Calculated properties

ErMn2 (P6_3/mmc, No. 194) was studied in DFT-r2SCAN, where its average partial charge on erbium by Bader partitioning equals 1.29 e and its average partial charge on manganese by Bader partitioning equals -0.64 e.
In5Ga2 (P4/mbm, No. 127) was studied in DFT-r2SCAN, where its average partial charge on indium by Bader partitioning equals 0.05 e and its average partial charge on gallium by Bader partitioning equals -0.13 e.
RhPtAl (I4mm, No. 107) was studied in DFT-r2SCAN, where its average partial charge on rhodium by Bader partitioning equals -1.07 e, its average partial charge on platinum by Bader partitioning equals -1.14 e and its average partial charge on aluminum by Bader partitioning equals 2.21 e.
Ba2LaFe2O7 (I4/mmm, No. 139) was studied in r²SCAN+U, where its average partial charge on barium by Bader partitioning equals 1.54 e, its average partial charge on lanthanum by Bader partitioning equals 2.19 e, its average partial charge on iron by Bader partitioning equals 1.92 e and its average partial charge on oxygen by Bader partitioning equals -1.30 e.
YBi3O6 (R-3, No. 148) was studied in DFT-r2SCAN, where its average partial charge on yttrium by Bader partitioning equals 2.23 e, its average partial charge on bismuth by Bader partitioning equals 1.88 e and its average partial charge on oxygen by Bader partitioning equals -1.31 e.
Within DFT-r2SCAN, YPd3Au3 (R-3, No. 148) is found to have an average partial charge on yttrium by Bader partitioning of 1.81 e, an average partial charge on palladium by Bader partitioning of -0.24 e and an average partial charge on gold by Bader partitioning of -0.36 e.
CoSb2O3Cl2 (P-1) was studied in r²SCAN+U+rVV10, where its average partial charge on cobalt by Bader partitioning equals 1.39 e, its average partial charge on antimony by Bader partitioning equals 1.93 e, its average partial charge on oxygen by Bader partitioning equals -1.29 e and its average partial charge on chlorine by Bader partitioning equals -0.69 e.
Ca2ScF7 (P21/c) was studied in DFT-r2SCAN, where its average partial charge on calcium by Bader partitioning equals 1.72 e, its average partial charge on scandium by Bader partitioning equals 2.24 e and its average partial charge on fluorine by Bader partitioning equals -0.81 e.
Nd2Cu2Cd (Cmmm, No. 65) was studied in DFT-r2SCAN, where its average partial charge on neodymium by Bader partitioning equals 1.34 e, its average partial charge on copper by Bader partitioning equals -0.88 e and its average partial charge on cadmium by Bader partitioning equals -0.92 e.
ZrNbN2 (Pbcm, No. 57) was studied in DFT-r2SCAN, where its average partial charge on zirconium by Bader partitioning equals 1.91 e, its average partial charge on niobium by Bader partitioning equals 1.62 e and its average partial charge on nitrogen by Bader partitioning equals -1.77 e.
Within DFT-r2SCAN, TaPt6Cu5 (Cmmm, No. 65) is found to have an average partial charge on tantalum by Bader partitioning of 1.85 e, an average partial charge on platinum by Bader partitioning of -0.59 e and an average partial charge on copper by Bader partitioning of 0.34 e.
MgZrCu (I4mm, No. 107) was studied in DFT-r2SCAN, where its average partial charge on magnesium by Bader partitioning equals 1.40 e, its average partial charge on zirconium by Bader partitioning equals 0.23 e and its average partial charge on copper by Bader partitioning equals -1.64 e.
Sr5Fe4WO15 (C2/m, No. 12) was studied in r²SCAN+U, where its average partial charge on strontium by Bader partitioning equals 1.64 e, its average partial charge on iron by Bader partitioning equals 1.94 e, its average partial charge on tungsten by Bader partitioning equals 3.17 e and its average partial charge on oxygen by Bader partitioning equals -1.27 e.
Within r²SCAN+rVV10, Tl2GeCl4 (I4/mmm, No. 139) is found to have an average partial charge on thallium by Bader partitioning of 0.78 e, an average partial charge on germanium by Bader partitioning of 1.18 e and an average partial charge on chlorine by Bader partitioning of -0.69 e.
Within DFT-r2SCAN, ordered Ba0.5Ca0.5ZrO3 (Imm2, No. 44) is found to have an average partial charge on barium by Bader partitioning of 1.55 e, an average partial charge on calcium by Bader partitioning of 1.62 e, an average partial charge on zirconium by Bader partitioning of 2.64 e and an average partial charge on oxygen by Bader partitioning of -1.41 e.
Within DFT-r2SCAN, Sr3Au11 (Immm, No. 71) is found to have an average partial charge on strontium by Bader partitioning of 1.49 e and an average partial charge on gold by Bader partitioning of -0.41 e.